First-principles data

Nb5Pd2 (Fmmm) | r²SCAN+rVV10 | V/N: 16.8 Å³ per atom
Ba2Au3Sn (Pmm2) | r²SCAN+rVV10 | V/N: 28.7 Å³ per atom
Ni31Ga (I4/mmm) | r2SCAN | V/N: 10.6 Å³ per atom
CuGeAsTe (I2_12_12_1) | r²SCAN+rVV10 | V/N: 24.0 Å³ per atom
Rb2GeTeO6 (R3) | r²SCAN+rVV10 | V/N: 15.2 Å³ per atom
Ti16AlSi31 (C2) | r2SCAN | V/N: 14.0 Å³ per atom
Sr7PdRh8Te8O48 (C2) | r2SCAN | V/N: 13.8 Å³ per atom
BaSm2W4O16 (C2/c) | HSE06 | V/N: 14.4 Å³ per atom
Cs2SiS3 (C2/m) | HSE06 | V/N: 34.5 Å³ per atom
LiMgRhGa (F-43m) | r2SCAN | V/N: 14.4 Å³ per atom
GdHfRh2 (Fm-3m) | r2SCAN | V/N: 18.7 Å³ per atom
defect chalcopyrite zinc selenogallate | r2SCAN | V/N: 24.2 Å³ per atom
SrPtIn (Pnma) | r2SCAN | V/N: 24.5 Å³ per atom
HfTe2 (Fd-3m) | r2SCAN | V/N: 32.0 Å³ per atom
Bi3GaTa12O36 (Cm) | r²SCANh | V/N: 12.8 Å³ per atom
Rb3Ca2F7 (P4_2/mnm) | r2SCAN | V/N: 18.7 Å³ per atom